{"formula": "amorphous InGaZnO4 (cooled at 3 K/ps)", "case": "In atom (bonded to 6 O; to 7 O without the defect; 2.69 Å from the defect) at an O vacancy (charge +2; the missing O was bonded to 2 In and 1 Ga; nearest metals In at 2.0 Å, Ga at 2.1 Å, Ga at 2.5 Å, In at 2.7 Å and Ga at 3.3 Å)", "xc": "LAK on r2SCAN geometries", "remark": "such values missed their lab check, which had only other elements; a learned potential made the glass", "indium-115 quadrupolar coupling C_Q [MHz]": -199}
{"formula": "α-AlF3", "sg": "R-3c", "case": "Nb on Al's site", "xc": "HSE", "nearest-neighbour Nb–F distance, charge state +2 [Å]": 1.88, "magnitude of the Nb displacement from its lattice site for defect charge +2 [Å]": 0.00, "nearest-neighbour Nb–F distance, charge state +1 [Å]": 1.95, "magnitude of the Nb displacement from its lattice site for defect charge +1 [Å]": 0.00, "nearest-neighbour Nb–F distance, charge state 0 [Å]": 2.02, "magnitude of the Nb displacement from its lattice site for defect charge 0 [Å]": 0.00}
{"formula": "reaction MoH2Cp2(g) + 7/2 N2H4(g) → MoN(s) + 2 C2H2(g) + 6 HCN(g) + 8 H2(g)", "xc": "rev-vdW-DF2", "remark": "this method missed its lab check, putting depositions too far uphill", "reaction energy (electronic) [eV]": 9.54, "Gibbs free energy of reaction at 200 °C and 1 bar partial pressure of each gas [eV]": -0.47, "Gibbs free energy of reaction at 300 °C and 1 bar partial pressure of each gas [eV]": -2.11, "Gibbs free energy of reaction at 400 °C and 1 bar partial pressure of each gas [eV]": -3.77}
{"formula": "O-covered GaAs(110) at a coverage of 2.2 O atoms/nm², starting from the clean surface", "case": "reaction O(g) → O(surface), cell area 1.35 nm²", "xc": "RPBE//r2SCAN+rVV10", "remark": "r2SCAN+rVV10 missed its lab check on metals; a rebuilt layer, which a real surface needn't reach", "coverage-averaged reaction energy, 0 → this coverage [eV]": -5.09}
{"formula": "α-cristobalite SiO2(101) with 4.9 single silanols per nm²", "case": "reaction Fe(CO)5 → Fe(CO)4* + CO (neutral ligand's displacement), 1.63 nm² cell", "xc": "r2SCAN+rVV10", "remark": "not checked against measurements", "E_ads of the unreacted molecule (negative = bound) [eV]": -0.54, "reaction energy after desorption of the gaseous product, relative to the separated reactants [eV]": 1.00, "reaction energy from separated reactants to adsorbed products, before desorption [eV]": 0.73, "energy needed to release the adsorbed product into the gas phase [eV]": 0.27}
{"formula": "Al(CH3)2Cl(ads) → Al(CH3)Cl(ads) + CH3(ads) on the Al-terminated (110) surface of Al3Ti at a N(CH3)2 precoverage of 3.6 nm⁻²", "case": "A = 1.4 nm²", "xc": "harmonic transition-state theory on r2SCAN+rVV10//rev-vdW-DF2", "remark": "the same calculation in rev-vdW-DF2 missed its lab check on clean surfaces' barriers; an adsorbed state may be short-lived; the layer rearranges into a higher form than its reference, and a lower one may exist; no saddle, as the path falls straight to the products; may be too fast, as any rise to the separated fragments isn't counted", "decadic logarithm of the forward rate coefficient in s⁻¹ at 200 °C": 9.3, "decadic logarithm of the forward rate coefficient in s⁻¹ at 300 °C": 9.4, "decadic logarithm of the forward rate coefficient in s⁻¹ at 400 °C": 9.6}
{"formula": "Ge diffusion along the fcc Cu Σ3[1-10](111) STGB", "xc": "r²SCAN", "remark": "this method missed its lab check", "energy of substitutional Ge above the most favourable Ge configuration there [eV]": 0.00, "energy of substitutional Ge paired with an Cu-site vacancy, relative to the lowest-energy Ge state there [eV]": 0.95}
{"formula": "V_Si near the SiO2/4H-SiC(1-100) interface", "case": "3-C, 1-O bonded site in 4H-SiC, 1.0 Å from interface 1", "xc": "HSE", "remark": "one site in one model; the defect moves or rebonds away from this site; includes a wider rearrangement of the stack; not converged with the cell's size; this method missed its lab check", "effective Hubbard correlation energy U of the defect at charge +2 [eV]": 0.86}